Calculated properties

At the HSE06 level, a La atom occupying a Hf lattice site in monoclinic HfO2 in P2_1/c (overall spin moment 1 μB when the defect charge is 0, 0 μB when it is -1) (remark: the host also self-traps holes; such energies were too low in their lab check) shows an E_abs for hole photoemission to the valence band from q = 0 (vertical) of 2.31 eV. According to DD-r2SCAN, an interstitial Li atom in low quartz (SiO2) (overall spin moment 1 μB when the defect charge is 0, 0 μB when it is -1) (remark: one charge is never the lowest (negative U); such values missed their lab check) has an E_opt (vertical), electron photoionization to the conduction band from charge -1 of 4.89 eV and a vertical optical emission energy, defect to valence band, charge -1 before capture of 5.69 eV. At the r2SCAN level, a Fe atom occupying a Ga lattice site in monoclinic Ga2O3 (Ga sublattice position coordinated by 6 O atoms, mean separation 2.00 Å, total spin magnetization 5 μB (charge state 0), 4 μB (charge state -1)) (remark: one charge would lose its carrier to a band; this level is far from its measurements; such energies were too low in their lab check) shows an E_opt (vertical), electron photoionization to the conduction band from charge -1 of 0.62 eV. According to HISS, Pt on Ga's site in wurtzite GaN in P63mc (net spin 2 μB at charge -1 and 1 μB at charge -2) (remark: such values missed their lab check) has an E_opt (vertical), electron photoionization to the conduction band from charge -2 of 1.45 eV and a vertical optical emission energy, defect to valence band, charge -2 before capture of 2.61 eV.